First-principles data

HSE06+D3 gives β-KrF2 (at p = 3 GPa) a cell volume per atom of 17.9 Å^3/atom. hybrid DFT (HSE06) gives Sc8ZrN6 in R-3, no. 148 (at p = 1.5 GPa) a DOS within ~0.4 eV of EF of 0.263 states/eV per atom. MACE-MPA-0 (machine-learned potential) predicts that Mn2Fe5Pt3 in P2/m, no. 10 has an E_f of -0.08 eV atom⁻¹. r2SCAN+rVV10 predicts that ordered Sc0.4Al0.4Ga0.2N in R-3m, no. 166 has a cell volume per atom of 9.7 Å^3/atom. DFT-PBEsol gives TiCo4Cu in F-43m (remark: doubtful) a magnetic moment per atom of 0.64 μB/atom. r2SCAN+SOC gives V5In in Cmmm a DOS within ~0.2 eV of EF of 0.749 states/eV per atom. DFT-PBEsol predicts that GdH3 in P63/mmc (-1% biaxial strain in the (0001) plane) has a relative change in the (0001) interplanar spacing of 0.228 %. MACE-MPA-0+D3(BJ) (machine-learned potential) predicts that CaRhO6Br in P312, no. 149 has an elastic stiffness constant C44 of 37.15 GPa, a Poisson's ratio (Hill) of 0.268, a polycrystalline longitudinal sound velocity of 5.351 km s⁻¹, a transverse wave speed cT in a polycrystalline solid of 3.014 km s⁻¹ and a Debye characteristic temperature from elastic data of 425.6 K. rev-vdW-DF2 gives TiSnPtS6 in R3 (+1% biaxial strain in the (0001) plane) a theoretical Eg (direct) of 0.772 eV. AM05 gives SrIrRu in Imma, no. 74 a DOS within ~0.2 eV of EF of 1.379 states/eV per atom. DFT (r2SCAN) predicts that MgIn2AlSn2 in Ibam has a cell volume per atom of 25.1 Å^3/atom. MS-PBEl predicts that KCo2S2 in I4/mmm, no. 139 has a theoretical VBM–CBM gap of 0.00 eV. DFT-PBEsol predicts that FeCo4Cu3 in Pmmm, no. 47 (under biaxial strain of +3% in the (100) plane, other dimensions fixed) has a DOS within ~0.2 eV of EF of 1.028 states/eV per atom, a spin polarisation near the Fermi level of -66.68 %, a maximum site-projected spin moment of 2.678 μB, an E_strain of 23.52 meV per atom and an average of the two in-plane principal stresses (tension taken as positive) of 10.70 GPa. MS1 predicts that CrTi2SiC4 in P3m1, no. 156 has a magnetic moment per atom of 0.25 μB/atom. DFT (r2SCAN) predicts that BiSbO2Se in Cmmm, no. 65 has an E_f of -1.01 eV atom⁻¹. r2SCAN+D3(BJ) gives AuCu in Pm-3m, no. 221 (-2.4% isotropic strain within the (001) plane) a DOS within ~0.2 eV of EF of 0.289 states/eV per atom and an average Fermi velocity of 11.06 10⁵ m/s.